Computed values

r²SCAN+U gives Sr2FeTeO6 [P-1] a largest on-site spin moment (sphere-integrated) of 3.40 Bohr magnetons. r²SCAN gives Gd2HfO5 [Pnma] a largest on-site spin moment (sphere-integrated) of 6.88 Bohr magnetons and a ΔE (lowest non-altermagnetic order minus lowest altermagnetic order) of -0.6 meV per magnetic atom. r²SCAN predicts that CoSn [Pnma] has a largest on-site spin moment (sphere-integrated) of 1.31 Bohr magnetons and a ΔE (lowest non-altermagnetic order minus lowest altermagnetic order) of -98 meV per magnetic atom. r²SCAN+U+rVV10 predicts that Cs2TlMoCl6 [Fm-3m] has a largest on-site spin moment (sphere-integrated) of 2.15 Bohr magnetons.